Simulation summary

crystal  space group  case  functional  remark  result
chalcopyrite AgInS2  I-42d  V substituting for In, 1 in 10  PET-OMat-S (machine-learned potential)  -  energy of substitution 0.01 eV
Mg₂Pb₃S₅  C2/m  Bi at the Mg position (Bi_{Mg}), 1/6 substitution  DFT-PBEsol  -  calculated ε(lowest unoccupied) − ε(highest occupied) 0.000 eV
ordered CsYS₁.₅Te₀.₅  P3m1  neutral Y vacancy (V_{Y}) (next to 6 S), 32-atom supercell  vdW-DF2  doubtful: the moment doesn't fit the electron count, so bands are partly filled on this k-mesh  total spin moment ms of the cell 2.171 μ_B; highest spin magnetic moment among all atomic sites 0.525 μ_B
PbSnSSe  P2/m  Bi at the Pb position (Bi_{Pb}) (next to 4 S and 2 Se), 1/8 substitution  hybrid DFT (HSE06)  -  calculated ε(lowest unoccupied) − ε(highest occupied) 0.000 eV
Zr₃GeSi  Cmmm  -  DFT-PBEsol  -  formation enthalpy -0.93 eV per atom
BiIn₂Sb₃Te₉  Cm  isolated sheet, thickness of 2 layers  rVV10  -  VBM depth below vacuum 5.16 eV
SrMg₅In₂  Immm  (010)-oriented surface, 13.0 Å thick layer  hybrid DFT (HSE06)  -  density of states within about 0.2 eV of the Fermi energy 0.417 states/eV per atom
L12 MnNi₃  -  vanadium at the Mn position, 1/8 substitution  r2SCAN+rVV10  doubtful: it includes the strain energy of another functional's geometry  energy of substitution 0.05 eV
potassium niobium oxide  Amm2  Ba at the K position (Ba_{K}), 1/6 substitution  r2SCAN+SOC  -  energy of substitution -2.14 eV
TaPt₂Si₃  -  film with its surfaces parallel to the (010) planes, ca. 9 Å thick, in the ordered crystal's own setting, outermost Ta sites occupied by Ti  DFT (r2SCAN)  -  vacuum work function 4.09 eV
FeSi-type RuGe  -  Ir at the Ru position (Ir_{Ru}), 1/16 substitution  vdW-DF3-opt1  -  energy of substitution 0.22 eV
HfPt₆Ag  P4/mmm  -  optPBE-vdW  -  density of states within about 0.4 eV of the Fermi energy 0.782 states/eV per atom
TiSn₂TaS₈  P2/m  -  r2SCAN+D3(BJ)  -  density of states within about 0.4 eV of the Fermi energy 0.227 states/eV per atom
Ti₂Sn₃SSe₉  P1  neutral Se vacancy (V_{Se}) (site 7 of 9), vs. pure elements, 30 atoms/cell  HSE06+D3(BJ)  doubtful: it includes the strain energy of another functional's geometry  defect formation enthalpy ΔHf 0.98 eV
ZnCd₅Se₃Te₂S  Pm  -  hybrid DFT (HSE06)  -  calculated bandgap 1.33 eV
NaCl-type indium(III) phosphide  -  -  HSEsol  -  density of states within about 0.4 eV of the Fermi energy 0.399 states/eV per atom
SrPtIn  P6̄2m  -  DFT-PBEsol  -  density of states within about 0.2 eV of the Fermi energy 0.557 states/eV per atom
Ti₃Ir₂Pd  P4/mmm  neutral Ir vacancy (V_{Ir}), 24-atom supercell  DFT-PBEsol  -  density of states within about 0.4 eV of the Fermi energy 1.017 states/eV per atom
HfTiMoCo  F4̄3m  -  DFT (r2SCAN)  -  formation enthalpy -0.15 eV per atom
Ni₆Co₅Pt  Pm  -  PET-OMat-S (machine-learned potential)  -  volume 11.3 A^3/atom
Mg₅Ni  P6̄2m  Sn at the Mg position (Sn_{Mg}) (next to 10 Mg and 2 Ni), 1/30 substitution  vdW-DF  -  density of states within about 0.4 eV of the Fermi energy 0.405 states/eV per atom
Ti₈In  I4/mmm  -  DFT-PBEsol  without LO-TO splitting  ω_max(Γ) 261 cm^-1
ordered PtS₀.₂₅Se₁.₇₅  P3m1  neutral Li interstitial (Liᵢ), 36-atom supercell  r2SCAN+D3(BJ)  -  density of states within about 0.4 eV of the Fermi energy 0.280 states/eV per atom
FrSrF₃  Pm3̄m  neutral Sr vacancy (V_{Sr}), vs. pure elements, 35 atoms/cell  DFT-PBEsol  -  defect formation enthalpy ΔHf 13.30 eV